Calculations on wurtzite AlN with Sc on 8.33% of the cation sites ((0001) film at 0% biaxial strain, one quasi-random Al44Sc4N48 cell, single domain) with r2SCAN (remark: not checked against measurements) yield an e33 piezoelectric coefficient of 1.69 C/m², an e31 piezoelectric coefficient of -0.62 C/m², an e15 piezoelectric coefficient of -0.28 C/m² and an e31,f of -1.21 C/m².
With r2SCAN, we obtain for wurtzite AlN with Zn on 16.7% of the cation sites and Ti on 16.7% of the cation sites ((0001) film at +1% biaxial strain, one quasi-random Al32Zn8Ti8N48 cell, single domain) (remark: not checked against measurements) an e33 piezoelectric coefficient of 1.82 C/m², an e31 piezoelectric coefficient of -0.44 C/m², an e15 piezoelectric coefficient of -0.16 C/m² and an e31,f of -1.23 C/m².
With HSE06, we obtain for wurtzite GaN with Zr on 12.5% of the cation sites and compensating vacancies on 4.17% of the cation sites (stress-free, one quasi-random Ga40Zr6N48 cell, single domain) (remark: not checked against measurements) an e33 piezoelectric coefficient of 1.43 C/m², an e31 piezoelectric coefficient of -0.36 C/m², an e15 piezoelectric coefficient of -0.24 C/m² and an e31,f of -0.86 C/m².
With LDA, we obtain for AlN (wurtzite), Mg content 16.7% and Zr content 16.7% of cation sites ((0001) film, equibiaxial strain +3%, one SQS realization (Al₃₂Mg₈Zr₈N₄₈), single polarization domain) (remark: not checked against measurements) an e33 piezoelectric coefficient of 3.82 C/m², an e31 piezoelectric coefficient of -0.73 C/m², an e15 piezoelectric coefficient of -0.14 C/m² and an e31,f of -4.27 C/m².
Calculations on Zr-doped wurtzite Al₀.₇₅Sc₀.₂₅N with Zr on 12.5% of cation sites and charge-compensating vacancies on 4.17% of cation sites (0 GPa, Al₂₈Sc₁₂Zr₆N₄₈ quasirandom supercell, single configuration, one polar domain) with r2SCAN+rVV10 (remark: not checked against measurements) yield an e33 piezoelectric coefficient of 2.94 C/m², an e31 piezoelectric coefficient of -0.63 C/m², an e15 piezoelectric coefficient of -0.18 C/m² and an e31,f of -2.46 C/m².
With HSE06, we obtain for HfO₂:Be (Pca2₁, 9.38% cation-site substitution, 4.69% of O sites vacant for charge balance) (fully relaxed (zero stress), one Hf₂₉Be₃O₆₁ SQS realization, single ferroelectric domain, Voigt axes 1 ∥ long lattice vector and 3 ∥ P counted from fluorite) (remark: not checked against measurements; the polar phase is strongly distorted; a more distorted form of the stress-free polar phase is lower) an e33 piezoelectric coefficient of -0.78 C/m², an e31 piezoelectric coefficient of -1.13 C/m², an e32 piezoelectric coefficient of -0.95 C/m², an e15 piezoelectric coefficient of -0.10 C/m² and an e24 piezoelectric coefficient of 0.44 C/m².
With r2SCAN+rVV10, we obtain for wurtzite Al₀.₇₅Sc₀.₂₅N containing 16.7 at.% gallium relative to total cations (0 GPa, Al₂₈Sc₁₂Ga₈N₄₈ quasirandom supercell, single configuration, one polar domain) (remark: not checked against measurements) an e33 piezoelectric coefficient of 2.02 C/m², an e31 piezoelectric coefficient of -0.67 C/m², an e15 piezoelectric coefficient of -0.28 C/m² and an e31,f of -1.66 C/m².
With r2SCAN+rVV10, we obtain for wurtzite Al0.75Sc0.25N with O on 12.5% of the anion sites and compensating vacancies on 4.17% of the cation sites (stress-free, one quasi-random Al34Sc12N42O6 cell, single domain) (remark: not checked against measurements) an e33 piezoelectric coefficient of 2.01 C/m², an e31 piezoelectric coefficient of -0.60 C/m², an e15 piezoelectric coefficient of -0.24 C/m² and an e31,f of -1.59 C/m².
Calculations on wz-Al₀.₈₃Sc₀.₁₇N containing compensating V_cation (4.17% of cation sites) and V_N (4.17% of N sites) (0 GPa, Al₃₈Sc₈N₄₆ quasirandom supercell, single configuration, one polar domain) with r2SCAN+rVV10 yield an e33 piezoelectric coefficient of 2.15 C/m², an e31 piezoelectric coefficient of -0.77 C/m², an e15 piezoelectric coefficient of -0.27 C/m² and an e31,f of -1.88 C/m².
Calculations on wurtzite AlN with Si on 6.25% of the cation sites and compensating vacancies on 2.08% of the cation sites ((0001) film at -2% biaxial strain, one quasi-random Al44Si3N48 cell, single domain) with PBEsol (remark: not checked against measurements) yield an e33 piezoelectric coefficient of 1.25 C/m², an e31 piezoelectric coefficient of -0.73 C/m², an e15 piezoelectric coefficient of -0.50 C/m² and an e31,f of -1.06 C/m².
With HSE06, we obtain for wurtzite AlN containing 29.2 at.% scandium relative to total cations (0 GPa, Al₃₄Sc₁₄N₄₈ quasirandom supercell, single configuration, one polar domain) an e33 piezoelectric coefficient of 2.33 C/m², an e31 piezoelectric coefficient of -0.72 C/m², an e15 piezoelectric coefficient of -0.25 C/m² and an e31,f of -2.05 C/m².
Calculations on wurtzite AlN with Ca on 8.33% of the cation sites and Zr on 8.33% of the cation sites ((0001) film at +1% biaxial strain, one quasi-random Al40Ca4Zr4N48 cell, single domain) with LDA (remark: not checked against measurements) yield an e33 piezoelectric coefficient of 2.21 C/m², an e31 piezoelectric coefficient of -0.68 C/m², an e15 piezoelectric coefficient of -0.32 C/m² and an e31,f of -1.75 C/m².
With LDA, we obtain for GaN (wurtzite), Mg content 16.7% and Ta content 8.33% of cation sites (0 GPa, Ga₃₆Mg₈Ta₄N₄₈ quasirandom supercell, single configuration, one polar domain) (remark: not checked against measurements) an e33 piezoelectric coefficient of 1.12 C/m², an e31 piezoelectric coefficient of -0.44 C/m², an e15 piezoelectric coefficient of -0.29 C/m² and an e31,f of -0.82 C/m².
With r2SCAN, we obtain for Hf₀.₅Zr₀.₅O₂:Sc (Pca2₁, 6.25% cation-site substitution, 1.56% of O sites vacant for charge balance) ((111) film, +2% biaxial strain, Hf₁₅Zr₁₅Sc₂O₆₃ SQS cell, single domain, axis 1 = long axis, axis 3 ∥ P (fluorite reference)) (remark: not checked against measurements) an e33 piezoelectric coefficient of -1.26 C/m², an e31 piezoelectric coefficient of -2.77 C/m², an e32 piezoelectric coefficient of -1.89 C/m², an e15 piezoelectric coefficient of -0.42 C/m² and an e24 piezoelectric coefficient of 0.69 C/m².
Calculations on ZnS (wurtzite) (stress-free, single domain) with PBEsol (remark: not checked against measurements) yield an e33 piezoelectric coefficient of 0.17 C/m², an e31 piezoelectric coefficient of -0.15 C/m², an e15 piezoelectric coefficient of -0.10 C/m² and an e31,f of -0.21 C/m².
Calculations on Ti-alloyed polar Pca2₁ HfO₂ with Ti on 12.5% of cation sites ((001) film, -2% biaxial strain, Hf₂₈Ti₄O₆₄ SQS cell, single domain, axis 1 = long axis, axis 3 ∥ P (fluorite reference)) with r2SCAN (remark: not checked against measurements) yield an e33 piezoelectric coefficient of -0.69 C/m², an e31 piezoelectric coefficient of -1.74 C/m², an e32 piezoelectric coefficient of -1.81 C/m², an e15 piezoelectric coefficient of -0.24 C/m² and an e24 piezoelectric coefficient of 0.88 C/m².